{"compound": "VMoN₂", "space_group": "No. 187", "system": "on the lattice of NbMoN2", "method": "TPSS", "density of states within about 0.2 eV of the Fermi level [states/eV per atom]": 0.503, "mean Fermi velocity [10⁵ m/s]": 3.140}
{"compound": "In₃Ge", "space_group": "No. 225", "method": "r²SCAN", "remark": "doubtful", "density of states within about 0.2 eV of the Fermi level [states/eV per atom]": 0.370}
{"compound": "Mg2HgSeTe2", "space_group": "I-4m2", "method": "WC", "volume [Å³ per atom]": 31.2}
{"compound": "MnNiP", "space_group": "No. 189", "method": "GGA-PBE", "density of states within about 0.2 eV of the Fermi level [states/eV per atom]": 0.599, "spin polarisation near the Fermi level [%]": -64.69, "largest spin moment on one atom [μB]": 2.226}
{"compound": "ScGaAl₂O₆", "space_group": "No. 146", "method": "GGA-PBEsol", "remark": "doubtful: it includes the strain energy of another functional's geometry", "formation energy [eV per atom]": -2.93}
{"compound": "HfCu₃", "space_group": "No. 194", "method": "GGA-PBEsol", "calculated band gap [eV]": 0.00}
{"compound": "NaLiY₂Se₄", "space_group": "No. 8", "method": "HSE06@PBE", "calculated smallest direct gap [eV]": 2.495}
{"compound": "Ba₂SnTiO₆", "space_group": "No. 123", "system": "at 3 GPa", "method": "GGA-PBEsol", "remark": "doubtful", "calculated band gap [eV]": 2.68}